Computed values

monoclinic HfO2 in P21/c, complex formed by O-site N and an interstitial H atom, charge +2, on the O site with 3 Hf at 2.04 to 2.14 Å, atom: O with 1 N at 1.49 Å and 3 Hf at 2.21 to 2.26 Å, 1.5 Å from the defect / r2SCAN ΔSCF (remark: such values missed their lab check) / O 1s BE shift referenced to the same crystallographic site in the pristine host 2.92 eV / O 1s core-level binding energy shift relative to the average over O sites in the perfect crystal 2.68 eV / O 1s initial-state CLS vs. the equivalent site in defect-free bulk 2.81 eV / core-hole screening component of the oxygen 1s XPS chemical shift vs. the same crystallographic site in the defect-free crystal 0.11 eV
gas-phase dissociative ionization e⁻ + SiCpMe → SiMe + Cp⁺ + 2 e⁻ / B2GP-PLYP-D3(BJ)//ωB97X-D3(BJ) (remark: not checked against measurements) / thermochemical onset at 0 K 11.25 eV
clean (110) facet of Mo, reaction Si(nPr)(OMe)3 → SiC5H13O2* + CH2O* + H* (in which further bonds part too; Si(nPr)(OMe)3 = trimethoxy(propyl)silane), in-plane cell area 1.12 nm² / rev-vdW-DF2//r2SCAN+rVV10 (remark: r2SCAN+rVV10 missed its lab check on barriers; the adsorbed molecule has a nearly broken bond) / activation barrier relative to the adsorbed state 0.41 eV
TS of the silylation MoO2F2(g) + SiHCl3(g) → MoO2(SiCl3)F(g) + HF(g), singlet pathway / ωB97X-D3(BJ) / abs(ν_imag) 1061 cm⁻¹ / d(Mo–H) of the additional bond between the reactants 1.95 Å / Mayer bond order of the additional Mo–H bond between the two reactants 0.20 / net charge of the first reactant fragment from Hirshfeld population analysis -0.09 e
polar orthorhombic Pca2_1 phase of ZrO2 with 12.5% of its cations replaced by Y clustered on neighbouring sites and 3.12% of its O sites vacant for charge compensation, zero stress, Zr28Y4O62 supercell, single domain, axis 1 ∥ long axis, axis 3 ∥ P (fluorite reference) / r2SCAN+rVV10 (remark: not checked against measurements; the polar phase is strongly distorted) / elastic stiffness C11 336 GPa / elastic stiffness C22 394 GPa / elastic stiffness C33 393 GPa / elastic stiffness C23 138 GPa / elastic stiffness C13 112 GPa / elastic stiffness C12 137 GPa
CoSi in P213, freestanding 0.59-nm-diameter nanowire oriented along the [111] direction, 20 atoms per unit cell, composition Co10Si10, T = 300 K, transport along the wire axis / RPBE on rescaled r2SCAN geometries (remark: not checked against measurements; a lower magnetic state may have been missed) / ballistic conductance 2.63 G₀ / ballistic conductance per unit cross-sectional area 0.713 ×10¹⁵ S/m² / ballistic conductance per area normalized to the bulk value 9.25 / conductivity ratio σ/σ_bulk assuming equal, constant relaxation times 9.81 / majority-spin ballistic conductance fraction G_maj/(G_maj + G_min) 53 %
gaseous Rh(acac), name: (acetylacetonato)rhodium / r2SCAN-D4//ωB97X-D3(BJ) (remark: a ground state's spin is unsure) / relative electronic energy of the triplet (singlet = 0) 0.08 eV
the aqueous equilibrium [Ta(H3SiO4)(OH)4(H2O)] ⇌ [TaO(H3SiO4)(OH)3(H2O)]⁻ + H⁺, ligand, in any protonation state: silicate / LC-ωPBE-D3(BJ)/SMD//B3LYP-D4 with no outer waters and a literature proton hydration energy (remark: the same calculation in ωB97M-V/SMD missed its lab check; the method's mean absolute error on like measurements is 4.1 log units) / acid dissociation exponent at 25 °C 7.6